Simulation summary

Formula	Case	Functional	Magnetic moment within the GeCl's atomic spheres (at 16.19 fs) [μB]	Magnetic moment within the GeCl's atomic spheres (at 31.59 fs) [μB]	Magnetic moment within the GeCl's atomic spheres (at 51.39 fs) [μB]	Magnetic moment within the GeCl's atomic spheres (at 75.59 fs) [μB]	Magnetic moment within the GeCl's atomic spheres (at 101.99 fs) [μB]	Magnetic moment within the GeCl's atomic spheres (at 134.99 fs) [μB]
Si<sub>0.5</sub>Ge<sub>0.5</sub> (100) (2×1) dimer-reconstructed surface, one H per dimer atom, partly Cl-substituted (4.9 Cl/nm² in place of H)	recoil ejection of GeCl from the surface, outward-normal kick to the whole GeCl group, 2 Ge-Ge and 1 Ge-Si bonds to the surface, Ge 2.06 Å below the highest atom, 1.22 nm² cell, 0 K, one trajectory, 7.038 eV recoil	r2SCAN molecular dynamics	0.00	0.00	0.22	0.10	0.00	0.00